Calculated properties

compound	system	method	remark	core-level In 3d binding-energy shift (relative to its element's mean in the defect-free film) [eV]
amorphous In-Ga oxide (In:Ga = 1:5)	In atom (neighbours O at 2.06, 2.08, 2.18, 2.18 and 2.23 Å; nearest metal Ga at 3.12 Å; 1.93 Å from the defect) at an O vacancy (charge +2; the missing O was bonded to 1 In and 2 Ga; nearest metals In at 1.9 Å, Ga at 2.0 Å, Ga at 2.6 Å, Ga at 2.7 Å and In at 3.3 Å)	r2SCAN ΔSCF	not checked against measurements; a learned potential made the glass; includes a lasting rearrangement of the glass; without the cell's charged background, about 0.2 eV higher per unit of positive charge	0.28